Zn2CdMgO4 (#8) by HSE06@PBE → computed direct band gap 2.465 eV
Ni2PtFe (#12) by GGA-PBE → volume per atom 12.6 Å³ per atom